Computed values

We ran PBE+D3(BJ) on NbPCl (No. 187) and found that its volume is 18 Å^3/atom.